Relaxed structures from a DFT study of a kink in the step along [011] on the (100) surface of Al (Fm-3m); unreconstructed, from the vicinal (29 -5 3) surface with kinks 11.4 Å apart and terraces 10.3 Å wide

They can include metastable forms, forms that only their symmetry keeps from distorting, and reference structures, such as a clean host or a free molecule. Many lattices were held, and may come from another functional.

A slab (130 Al atoms), relaxed in PBEsol:
130
Lattice="11.7123 0 0 1.0334 10.1899 0 0 0 29.5" pbc="T T F"
Al 7.125 7.466 6.153
Al 4.453 8.142 6.238
Al 1.736 8.815 6.348
Al 10.716 9.468 6.471
Al 7.953 10.082 6.546
Al 4.149 0.595 6.699
Al 1.394 1.269 6.834
Al 10.349 1.933 6.957
Al 7.594 2.589 7.075
Al 4.828 3.255 7.221
Al 2.06 3.941 7.35
Al 11.006 4.61 7.474
Al 8.24 5.306 7.506
Al 5.432 5.936 7.706
Al 2.72 6.623 7.804
Al 11.714 7.29 7.929
Al 9.013 7.982 8.137
Al 6.205 8.702 8.408
Al 3.446 9.37 8.532
Al 12.403 10.037 8.656
Al 8.61 0.509 8.763
Al 5.867 1.189 8.883
Al 3.104 1.855 9.024
Al 0.348 2.525 9.149
Al 9.303 3.193 9.273
Al 6.56 3.88 9.385
Al 3.782 4.541 9.543
Al 1.022 5.22 9.665
Al 9.973 5.888 9.775
Al 7.225 6.553 9.901
Al 4.46 7.22 10.068
Al 1.716 7.891 10.19
Al 10.693 8.569 10.343
Al 7.95 9.248 10.502
Al 5.173 9.954 10.676
Al 1.378 0.435 10.807
Al 10.326 1.116 10.93
Al 7.574 1.783 11.057
Al 4.829 2.463 11.182
Al 2.068 3.134 11.32
Al 11.032 3.807 11.449
Al 8.28 4.485 11.572
Al 5.523 5.158 11.705
Al 2.755 5.831 11.844
Al 11.705 6.504 11.973
Al 8.95 7.179 12.103
Al 6.2 7.854 12.245
Al 3.44 8.53 12.386
Al 12.404 9.202 12.523
Al 9.655 9.885 12.668
Al 5.867 0.386 12.812
Al 3.106 1.069 12.955
Al 0.341 1.747 13.089
Al 9.294 2.421 13.221
Al 6.542 3.1 13.347
Al 3.789 3.778 13.478
Al 1.031 4.45 13.609
Al 9.989 5.12 13.738
Al 7.236 5.794 13.867
Al 4.48 6.467 14.003
Al 1.72 7.142 14.137
Al 10.675 7.81 14.267
Al 7.919 8.491 14.403
Al 5.166 9.17 14.535
Al 2.411 9.85 14.679
Al 10.335 0.34 14.821
Al 7.58 1.02 14.965
Al 4.827 1.699 15.097
Al 2.071 2.38 15.233
Al 11.026 3.047 15.363
Al 8.266 3.723 15.497
Al 5.51 4.396 15.633
Al 2.757 5.07 15.762
Al 11.714 5.74 15.891
Al 8.957 6.412 16.022
Al 6.204 7.089 16.153
Al 3.451 7.769 16.279
Al 12.405 8.443 16.411
Al 9.64 9.121 16.545
Al 6.879 9.804 16.688
Al 3.091 0.305 16.832
Al 0.341 0.988 16.977
Al 9.306 1.659 17.114
Al 6.546 2.335 17.255
Al 3.796 3.011 17.397
Al 1.04 3.686 17.527
Al 9.991 4.359 17.656
Al 7.223 5.032 17.795
Al 4.465 5.705 17.928
Al 1.713 6.383 18.051
Al 10.678 7.056 18.18
Al 7.917 7.727 18.318
Al 5.172 8.407 18.443
Al 2.42 9.074 18.57
Al 11.368 9.755 18.693
Al 7.573 0.236 18.824
Al 4.796 0.942 18.998
Al 2.052 1.621 19.157
Al 11.03 2.299 19.31
Al 8.286 2.97 19.432
Al 5.521 3.637 19.599
Al 2.773 4.302 19.725
Al 11.724 4.97 19.835
Al 8.964 5.649 19.957
Al 6.186 6.31 20.115
Al 3.442 6.997 20.227
Al 12.398 7.665 20.351
Al 9.641 8.335 20.476
Al 6.879 9.001 20.617
Al 4.136 9.681 20.737
Al 0.343 0.153 20.844
Al 9.3 0.82 20.968
Al 6.541 1.488 21.092
Al 3.733 2.208 21.363
Al 1.031 2.9 21.571
Al 10.025 3.567 21.696
Al 7.314 4.254 21.794
Al 4.506 4.884 21.994
Al 1.74 5.58 22.026
Al 10.686 6.249 22.15
Al 7.918 6.935 22.279
Al 5.151 7.601 22.425
Al 2.397 8.257 22.543
Al 11.351 8.921 22.666
Al 8.597 9.595 22.801
Al 4.793 0.108 22.954
Al 2.03 0.722 23.029
Al 11.009 1.375 23.152
Al 8.293 2.048 23.262
Al 5.621 2.723 23.347

A slab (90 Al atoms), relaxed in PBEsol:
90
Lattice="11.7123 0 0 1.0334 10.1899 0 0 0 24.1" pbc="T T F"
Al 8.514 0.623 6.133
Al 5.843 1.295 6.219
Al 3.123 1.958 6.34
Al 0.4 2.624 6.466
Al 9.346 3.238 6.532
Al 6.565 3.947 6.69
Al 3.809 4.616 6.825
Al 1.052 5.279 6.952
Al 10.012 5.939 7.063
Al 7.249 6.607 7.208
Al 4.489 7.288 7.349
Al 1.719 7.952 7.473
Al 10.662 8.65 7.509
Al 7.855 9.279 7.71
Al 5.14 9.96 7.809
Al 1.38 0.433 7.94
Al 10.388 1.132 8.137
Al 7.587 1.849 8.396
Al 4.831 2.512 8.524
Al 2.076 3.184 8.652
Al 11.023 3.848 8.755
Al 8.282 4.533 8.867
Al 5.515 5.198 9.015
Al 2.76 5.872 9.142
Al 11.715 6.54 9.266
Al 8.971 7.228 9.381
Al 6.194 7.882 9.544
Al 3.434 8.559 9.668
Al 12.387 9.228 9.773
Al 9.645 9.896 9.9
Al 5.844 0.367 10.067
Al 3.097 1.038 10.193
Al 0.36 1.72 10.343
Al 9.33 2.394 10.488
Al 6.551 3.095 10.66
Al 3.789 3.767 10.79
Al 1.034 4.448 10.907
Al 9.987 5.112 11.025
Al 7.235 5.792 11.154
Al 4.465 6.471 11.306
Al 1.722 7.151 11.439
Al 10.688 7.833 11.568
Al 7.943 8.506 11.704
Al 5.17 9.182 11.852
Al 2.411 9.853 11.988
Al 10.335 0.337 12.112
Al 7.575 1.008 12.248
Al 4.803 1.684 12.396
Al 2.058 2.356 12.532
Al 11.024 3.039 12.661
Al 8.281 3.718 12.794
Al 5.511 4.398 12.946
Al 2.759 5.078 13.075
Al 11.712 5.742 13.193
Al 8.957 6.423 13.31
Al 6.195 7.095 13.44
Al 3.415 7.796 13.612
Al 12.386 8.47 13.757
Al 9.649 9.152 13.907
Al 6.902 9.823 14.033
Al 3.101 0.294 14.2
Al 0.358 0.961 14.327
Al 9.312 1.631 14.432
Al 6.552 2.308 14.556
Al 3.775 2.961 14.719
Al 1.031 3.65 14.834
Al 9.986 4.318 14.958
Al 7.231 4.992 15.085
Al 4.464 5.656 15.233
Al 1.723 6.342 15.345
Al 10.67 7.006 15.448
Al 7.915 7.678 15.576
Al 5.159 8.341 15.704
Al 2.358 9.058 15.963
Al 11.366 9.757 16.16
Al 7.606 0.23 16.291
Al 4.891 0.91 16.39
Al 2.084 1.54 16.591
Al 11.027 2.238 16.627
Al 8.257 2.902 16.751
Al 5.497 3.583 16.892
Al 2.734 4.251 17.037
Al 11.694 4.911 17.148
Al 8.936 5.574 17.275
Al 6.181 6.243 17.41
Al 3.4 6.952 17.568
Al 12.345 7.566 17.634
Al 9.623 8.232 17.76
Al 6.903 8.895 17.881
Al 4.232 9.567 17.967
